{"compound": "rutile VO2", "space_group": "P4_2/mnm, no. 136", "method": "GGA-PBEsol", "magnetic moment per atom [Bohr magnetons per atom]": 0.33}
{"compound": "VPO3", "system": "2D slab, double layer, interlayer rotation 180°, O–O eclipsed across the interface", "method": "LDA", "remark": "doubtful: the cells may be in different spin or electronic states, so their differences needn't come from the stated change", "magnetic moment per atom [Bohr magnetons per atom]": 0.00}
{"compound": "Ca2ScReO6", "space_group": "Fm-3m, no. 225", "method": "AM05", "remark": "doubtful", "magnetic moment per atom [Bohr magnetons per atom]": 0.00}
{"compound": "GdScO3", "space_group": "P3m1, no. 156", "system": "3:3 superlattice", "method": "GGA-PBE", "magnetic moment per atom [Bohr magnetons per atom]": 1.40}
{"compound": "MnCoPt3Ni3", "space_group": "Pmm2", "system": "1 + 1 superlattice", "method": "WC", "magnetic moment per atom [Bohr magnetons per atom]": 1.03}
{"compound": "AlInMnNi", "space_group": "P4mm, no. 99", "system": "3:3 superlattice", "method": "GGA-PBE", "magnetic moment per atom [Bohr magnetons per atom]": 0.66}
{"compound": "Fe2Pt3PdNi2", "space_group": "Pmm2, no. 25", "method": "GGA-PBEsol", "magnetic moment per atom [Bohr magnetons per atom]": 1.17}
{"compound": "GdYO3", "space_group": "P3m1", "method": "RPBE", "magnetic moment per atom [Bohr magnetons per atom]": 1.40}
{"compound": "VTeSe", "system": "2D slab", "method": "HSE", "magnetic moment per atom [Bohr magnetons per atom]": 0.33}
{"compound": "Mn2Cd2AsPI2", "space_group": "P3m1, no. 156", "system": "2:2 superlattice", "method": "GGA-PBE", "remark": "doubtful: differences from other cells or methods may come from unequal k-meshes, smearings or other settings", "magnetic moment per atom [Bohr magnetons per atom]": 1.04}
{"compound": "TiAu", "space_group": "P-6m2", "system": "1 + 1 superlattice", "method": "LDA", "magnetic moment per atom [Bohr magnetons per atom]": 0.19}
{"compound": "Cr2S2Se", "system": "2D slab", "method": "LDA", "remark": "doubtful: the cells may be in different spin or electronic states, so their differences needn't come from the stated change", "magnetic moment per atom [Bohr magnetons per atom]": 0.95}
{"compound": "CoCuAl", "space_group": "P3m1, no. 156", "method": "SCAN", "magnetic moment per atom [Bohr magnetons per atom]": 0.52}
{"compound": "MnFe3Pt2Ni2", "space_group": "Amm2, no. 38", "method": "LAK", "magnetic moment per atom [Bohr magnetons per atom]": 1.91}
{"compound": "Co2AgPd", "space_group": "P-6m2, no. 187", "system": "1:1 superlattice", "method": "PBE+D2", "magnetic moment per atom [Bohr magnetons per atom]": 0.97}
{"compound": "cubic Laves phase ZrFe2", "method": "GGA-PBE", "magnetic moment per atom [Bohr magnetons per atom]": 1.00, "measured": "saturation moment per atom = 1.07 μB (C15, 4.2 K)"}
{"compound": "Co3Ag", "space_group": "P6_3/mmc, no. 194", "method": "GGA-PBE", "magnetic moment per atom [Bohr magnetons per atom]": 1.31}
{"compound": "MnCoRu2O6", "space_group": "R3", "system": "1 + 1 superlattice", "method": "GGA-PBEsol", "remark": "not the ground state", "magnetic moment per atom [Bohr magnetons per atom]": 0.51}
{"compound": "CrPI", "system": "2D slab, 180°-twisted bilayer, P-on-Cr stacking", "method": "rev-vdW-DF2", "magnetic moment per atom [Bohr magnetons per atom]": 0.67}
{"compound": "Ag4CoCuSn2", "space_group": "Pm, no. 6", "system": "1:1 superlattice", "method": "r²SCAN", "magnetic moment per atom [Bohr magnetons per atom]": 0.18}
{"compound": "FePtNi2", "space_group": "P2/m, no. 10", "method": "GGA-PBE", "magnetic moment per atom [Bohr magnetons per atom]": 1.13}
{"compound": "FeBr2", "system": "sheet, two layers, parallel, Br over a deeper Br", "method": "GGA-PBE", "magnetic moment per atom [Bohr magnetons per atom]": 1.33}
{"compound": "CoPt", "space_group": "P4/mmm, no. 123", "system": "3:3 superlattice", "method": "GGA-PBE", "magnetic moment per atom [Bohr magnetons per atom]": 1.05, "measured": "CoPt (tetragonal, P4/mmm): saturation moment per atom = 1.18 μB"}
{"compound": "MnFeNi", "space_group": "I4mm, no. 107", "method": "GGA-PBEsol", "remark": "doubtful", "magnetic moment per atom [Bohr magnetons per atom]": 0.18}